- rearranged form of amorphous InGaZnO4 with OH, after adsorbing 3.4 HCl per nm², removal of one surface atom as H2O(g), 1.16 nm² cell: rev-vdW-DF2//r2SCAN+rVV10 (remark: not checked against measurements; a rebuilt layer, which a real surface needn't reach; an upper bound; one patch of a glass that a learned potential made) E_rem, lowest value among the sites found, any ligands sourced from the surface 0.88 eV
- a-InGaZnO (In:Ga:Zn = 10:1:1), In atom (bonded to 6 O and 1 H; to 6 O without the defect; 2.11 Å from the defect) at interstitial H (charge -1; as H on metal; nearest metals Zn at 1.8 Å, In at 2.0 Å, In at 2.1 Å, Zn at 3.2 Å and In at 3.3 Å): LAK on r2SCAN geometries (remark: such values missed their lab check, which had only other elements; a learned potential made the glass; usually not the lowest form at this charge) quadrupole coupling constant C_Q of ¹¹⁵In -236 MHz
- the gas-phase ion-pair formation e⁻ + YCl3(AsH3) → YCl3⁻ + AsH3⁺ + e⁻: ωB97M-V//ωB97X-D3(BJ) (remark: not checked against measurements) thermochemical onset at 0 K 8.97 eV
- interstitial H in non-crystalline In-Zn oxide of metal ratio In:Zn = 1:1, N = 162 atoms, sample 3, EF − E_CBM = 0, with respect to ½H2: HSE06 hybrid DFT (remark: a learned potential made the glass; not checked against measurements) E_form (q = +1, most stable site) -1.35 eV, lowest formation energy over sites at charge -1, considering only hydride configurations at -1 1.25 eV
- La_i in CDO (SiCOH), CH3/Si = 2/3, total charge +1, sample mean over the set of cells: r2SCAN meta-GGA (remark: not checked against measurements; the glass is a bond-switching model; charge or spin leaves the guest in some cells; a saddle is unconfirmed; a lower path may be missing) activation barrier for moving 10 Å from the ground-state site 3.73 eV
- monolayer PtSe2 on monolayer HfSe2 (parallel, AbC AbC stacking), stacking written from the bottom layer up, anion sites capitalized, lattice mismatch fully accommodated by strain: rev-vdW-DF2 with spin-orbit coupling (remark: not checked against measurements) Ev(Γ) vs. top-surface vacuum level -5.547 eV, fraction of the VBM state localized on layer 1 from the bottom 88 %, fraction of the VBM state localized on layer 2 from the bottom 12 %, E_CBM(M) − E_vac (top side) -5.274 eV, share of the CBM partial charge density in layer 1 from the bottom 99 %, share of the CBM partial charge density in layer 2 from the bottom 1 %
- a-SiO2 (4.1 OH/nm²), reaction O-[C4H12NSi]* + AlMe3 → O-AlMe2* + [C4H12NSi]Me (AlMe3 = trimethylaluminium) at a full inhibitor layer of bis(dimethylamino)dimethylsilane (bound by SiMe2(NMe2)2 + H* → SiC4H12N* + C2H7N; 2.1 per nm²), simulation cell cross-section 1.45 nm²: r2SCAN+rVV10 (remark: not checked against measurements; one patch of a glass that a learned potential made; the slab has a lower form) energy of the transition state with respect to the separated reactants 0.64 eV, energy barrier with respect to the adsorbed state 1.93 eV, reaction energy with the products still adsorbed, referenced to the separated reactants -1.52 eV
- the reaction CH2CH(CH2)OH* → CH2C(CH2)OH* + H* on Ir(111): RPBE//rev-vdW-DF2 activation energy (Ea) relative to the adsorbed reactant state 0.45 eV
- Rh (Fm-3m, cubic), free-standing 1.1 nm thick (111) film, slab of 5 atomic layers, ordered Cl adlayer (8 atoms/nm²) on the top surface: RPBE on rescaled r2SCAN geometries Fermi-level DOS normalized per conductor atom 1.64 states/(eV atom)
- wurtzite Ga0.75Sc0.25N with Y on 12.5% of the cation sites, stress-free, one quasi-random Ga30Sc12Y6N48 cell: r2SCAN meta-GGA (remark: not checked against measurements) electromechanical coupling coefficient k_t² 14.4 %
- bare Ru(0001), reaction Et2S2 → C2H5S* + C2H5S* (Et2S2 = diethyl disulfide), 1.01 nm² cell: rev-vdW-DF2//r2SCAN+rVV10 (remark: not checked against measurements) energy change from isolated reactants to adsorbed products, surface annealed -4.71 eV
- gaseous CoMe(CO)⁺, quartet, cation of: carbonyl(methyl)cobalt: B2GP-PLYP-D3(BJ)//ωB97X-D3(BJ) (remark: the doublet is spin-contaminated, so the true gap may differ much) E_elec(S = 1/2) − E_elec(S = 3/2) 0.01 eV
- reaction of HF with Sn(OH)2F–OSn(OH)3 (model compound for SnO2) that cleaves the Sn–O linkage in aqueous solution, microsolvated by 3 extra waters, 1 mol/L etchant, metal binds the entering ligand first: ωB97M-V/SMD//B3LYP-D4 (remark: this method missed its lab check; no saddle was found, so a constrained structure stands in for it; includes the metal's uptake of water; the metal may hold too few waters; forms with a further bridge, which can be much lower, were left out) electronic energy of the second saddle point (Sn-O breaking) relative to the separated-reactant asymptote -143.0 kJ mol⁻¹
- bare Mo(110), bis(ethylbenzene)molybdenum adsorbed on a full inhibitor layer of butanal (bound by butanal → C4H7O* + ½ H2; 5.9 per nm²), 1.54 nm² cell: r2SCAN+rVV10 closest-contact distance r_min from adsorbate H to inhibitor H 2.16 Å, vertical distance of the precursor's Mo above the undisturbed layer's highest heavy atom 3.0 Å, Q_Bader(adsorbate) 0.06 e
- H interstitial in amorphous In-Ga-Zn-O (In:Ga:Zn = 1:3:6), N = 154 atoms, sample 4, EF − E_CBM = 0, with respect to ½H2: r2SCAN meta-GGA (remark: a learned potential made the glass; the activation energy is too high, to judge by measurements) formation energy of the most stable site plus percolation barrier for migration, charge +1 0.19 eV
- 4H-SiC (P63mc) with Sb on 2.78% of the Si sites (1.3×10²¹ cm⁻³), periodic array of neutral dopants, site beside 4 C (quasi-cubic), at the undoped r2SCAN lattice, site symmetry 3m, no spin-orbit coupling: HSE06 on r2SCAN geometries (remark: not checked against measurements; another form is close in energy, and other methods may prefer it) Fermi energy measured from the bottom of the conduction band in the dopant-free host with as many added electrons and a uniform neutralizing background 0.384 eV
- m-ZrO2, Cr-for-Zr substitution, μ_tot(q = +2) = 0 μB, μ_tot(q = +1) = 1 μB: HSE06 + one-dimensional multiphonon theory (remark: the same atoms are lower as another defect; the spin is unsure; a lower electronic state was found; the host also self-traps holes; such values missed their lab check badly, and real capture can be far faster) direct NMP hole capture cross section, 300 K, charge state +1 3.3e-20 cm², direct NMP hole capture cross section, 150 K, charge state +1 6.8e-22 cm², direct NMP hole capture cross section, 450 K, charge state +1 2e-19 cm², direct multiphonon hole capture coefficient at 300 K for the defect in charge state +1 2.1e-13 cm³/s, Ea of the hole-capture cross-section σp(T) around 300 K (initial charge state q = +1) 0.13 eV
- the gas-phase reaction TaEtCl4 → TaHCl4 + C2H4: transition-state theory on PBE0-D3(BJ) (remark: not checked against measurements; the saddle lies below the separated products) log10(k∞/s⁻¹) at 200 °C 0.0, log10(k∞/s⁻¹) at 300 °C 2.3, log10(k∞/s⁻¹) at 400 °C 3.9
- clean TiN(100) surface, ordered monolayer of the phosphonic acid C10H6F17O3P (R-PO(OH)2 → RPO3H* + ½ H2, R = 1H,1H,2H,2H-perfluorodecyl), 2-molecule cell, 3.2 molecules/nm²: BEEF-vdW on rev-vdW-DF2 geometries (remark: this kind of calculation missed its lab check; such changes were mostly too negative) work function difference (coated minus uncoated) 1.73 eV
- gas-phase ion-pair formation e⁻ + HMe-amd → CH3NC(CH3)NH⁺ (rearranged) + CH3⁻ + e⁻, parent molecule: N,N'-dimethylacetamidine: PBE0-D3(BJ)//ωB97X-D3(BJ) (remark: not checked against measurements) thermochemical onset at 0 K 9.74 eV
- ordered Ga0.125Al0.875N (Cm, monoclinic), W-for-Ga substitution, atomically ordered alloy: G0W0 from r2SCAN + r2SCAN relaxation energies (remark: spin-orbit coupling matters here, and is left out; less sure for a partly filled d or f shell; an unsure finite-size correction; the host's gap may be too narrow; not converged with the cell's size; not checked against measurements) (2+/3+) defect level above the top of the valence band 1.85 eV
- perovskite BaZrO3, (111) film at 0% biaxial strain, space group C2/m, pseudocubic axes a ≤ b ≤ c: r2SCAN+rVV10 (remark: this method missed its lab check; its symmetry isn't settled; r2SCAN+rVV10 missed a lab check of how strain shifts anatase's soft mode) soft-mode frequency along the a axis 112 cm⁻¹, soft-mode frequency along the b axis 112 cm⁻¹, soft TO mode frequency for E ∥ c 115 cm⁻¹, soft-mode fraction of the ionic dielectric constant along a 0.12, soft-mode share of the b-axis lattice permittivity 0.37, Δε_soft/ε_ion along c 0.47
- the reaction 21/4 RhSi(s) + RhF6(g) → 5/4 Rh5Si3(s) + 3/2 SiF4(g): r2SCAN+rVV10//rev-vdW-DF2 (remark: this method missed its lab check, putting depositions too far uphill) electronic reaction energy ΔEr -14.21 eV, ΔrG at 200 °C, pi = 1 bar for every gas -14.65 eV, ΔrG at 300 °C, pi = 1 bar for every gas -14.74 eV, ΔrG at 400 °C, pi = 1 bar for every gas -14.84 eV
- gas-phase dissociative electron attachment e⁻ + AlH2(nBu) → AlH(nBu)⁻ + H: PBE0-D3(BJ)//ωB97X-D3(BJ) (remark: not checked against measurements) thermochemical onset at 0 K 2.54 eV